Calculated properties

Zr12Sn2TcSiO32 [P1]; r²SCAN; G: 80 GPa; Young's modulus E: 209 GPa
Cl<sub>6</sub>Mg<sub>2</sub>Ru [C2/m], neutral Ru vacancy (V<sub>Ru</sub>), Ru-rich limit; r²SCAN; formation energy E<sub>f</sub>: -0.08 eV